Calculated properties

With evGW0@r²SCAN, we obtain for rhombohedral Al₂Ga₂ScN₅ (space group R3m) (+1% biaxial strain in the (0001) plane, other dimensions held) a computed direct gap Eg,dir of 3.860 eV.
Calculations on tetragonal Nb₂YLaO₈ (space group I-4) with r²SCAN+D3(BJ)-ATM yield a mean atomic volume of 13.2 Å³ per atom.
With DFT (PBEsol), we obtain for rhombohedral Al₄CdP₄Se (space group R3m) a harmonic mean of the directional hole effective masses of 0.421 m_0, a Hill shear modulus of 37.26 GPa, an isotropic Young's modulus in the Voigt–Reuss–Hill (VRH) scheme of 96.60 GPa, a C11 of 135.3 GPa and a C12 of 51.82 GPa.
With DFT (PBEsol), we obtain for trigonal Al₅InP₄Sb₂ (space group P3m1) a mean atomic volume of 23.7 Å³ per atom.
Calculations on Lu2N (space group P-3m1) with DFT (PBEsol) yield a computed band-gap energy of 0.00 eV.
With hybrid DFT (HSE06), we obtain for monoclinic In₃AlAsSb₃ (space group Cm) a formation energy from the elements of -0.27 eV per atom.
Calculations on rhombohedral Zr₃ON (space group R-3) with BLYP (remark: doubtful: it includes the strain energy of another functional's geometry) yield a formation energy from the elements of -1.77 eV per atom.
With PET-OMAD-S (machine-learned potential), we obtain for monoclinic Zn₂Hg₃CdSe₆ (space group Cm) a mean atomic volume of 26.5 Å³ per atom.
Calculations on rhombohedral Al₂Co₃ (space group R-3m) with optB88-vdW yield a magnetic moment of 0.52 μB/atom.
Calculations on Na4H2O2BrCl (space group Pm) with hybrid DFT (HSE06) yield a mean atomic volume of 16.3 Å³ per atom.
With DFT (PBEsol), we obtain for Rh7Ga (space group Fm-3m) (remark: without LO-TO splitting) a top zone-centre optical mode of 270 cm^-1.
Calculations on Nb4Mo3Ir (space group Pmmm) with hybrid DFT (HSE06) yield a Debye temperature (elastic) of 388.0 K.
With DFT (r2SCAN), we obtain for CdAs2 (space group I4122) (-0.8% uniaxial strain along [001]) an elastic strain energy of 0.340 meV atom⁻¹ and a σ (uniaxial, tension positive) of -0.536 GPa.
Calculations on NbVPd2 (space group P4/mmm) with hybrid DFT (HSE06) yield a bulk modulus K of 212 GPa.
With DFT (PBEsol), we obtain for monoclinic ZnIn₂SiN₄ (space group Pm) a computed band-gap energy of 0.32 eV.
Calculations on rhombohedral SrClBr (space group R-3m) (-1% biaxial strain in the (11-20) plane) with r²SCAN+D3(BJ)-ATM yield a computed band-gap energy of 5.30 eV.
With DFT (r2SCAN), we obtain for cubic Ag₄HF₃ (space group Pm-3m) a lowest zone-centre optic mode frequency (negative when imaginary) of -214.9 cm^-1 and a signed birefringence (nε − nω) of 0.000.
With PET-OMat-S (machine-learned potential), we obtain for tetragonal CdRb₂O₂ (space group I4/mmm) a mean atomic volume of 25.9 Å³ per atom.
Calculations on La2PSb (space group P4/mmm) with LDA (VWN) yield a near-Fermi-level density of states (DOS, window half-width ≈ 0.2 eV) of 0.116 states/eV per atom.
Calculations on tetragonal Zn₅CdS₆ (space group P-4m2) with hybrid DFT (HSE06) yield a computed direct gap Eg,dir of 3.003 eV.
With HISS, we obtain for orthorhombic Pt₂Nb (space group Immm) (+3% uniaxial strain along [010]) (remark: without LO-TO splitting) a top zone-centre optical mode of 197 cm^-1.
With SevenNet-0 (machine-learned potential), we obtain for trigonal Nb₃VC₂N₂ (space group P3m1) (remark: without LO-TO splitting) a top zone-centre optical mode of 694 cm^-1.
Calculations on trigonal Ga₃AlP₄ (space group P3m1) (+5.4% shear strain between [0001] and [1-100]) with hybrid DFT (HSE06) yield a lowest zone-centre optic mode frequency (negative when imaginary) of 65.84 cm^-1.
With LAK, we obtain for tetragonal CuNiTiSi₂ (space group I-4m2) (on the lattice of ZrNiCuSi2) a near-Fermi-level density of states (DOS, window half-width ≈ 0.2 eV) of 0.367 states/eV per atom.
With DFT (PBEsol), we obtain for Ge4Se3S (space group Cm) a lowest zone-centre optic mode frequency (negative when imaginary) of 32.46 cm^-1.
With HISS, we obtain for ZnWO4 (space group P2/c) a computed direct gap Eg,dir of 5.402 eV.
With PET-OMat-S (machine-learned potential), we obtain for La2PtCuGe2 (space group P-6m2) a formation energy from the elements of -0.87 eV per atom.
Calculations on Ge3Si5 (space group R3m) with PET-MAD-S 1.6 (machine-learned potential) yield a formation energy from the elements of 0.01 eV per atom.
With DFT (r2SCAN), we obtain for trigonal Cu₂CaBaP₂ (space group P-3m1) a mean atomic volume of 20.7 Å³ per atom.
With DFT (r2SCAN), we obtain for rhombohedral GaSiP (space group R3m) (remark: without LO-TO splitting) a top zone-centre optical mode of 509 cm^-1.
Calculations on tetragonal AlInTi₂ (space group I-4m2) with SCAN yield a mean atomic volume of 17.6 Å³ per atom.
With DFT (PBEsol), we obtain for tetragonal AlGaLi₂Se₄ (space group I-42m) a C33 of 55.81 GPa, a C44 of 16.18 GPa, a VRH Poisson's ratio of 0.322, a longitudinal wave speed cL in a polycrystal of 4.056 km s⁻¹, a transverse elastic wave velocity in the polycrystal of 2.078 km s⁻¹ and a Debye temperature (elastic) of 245.0 K.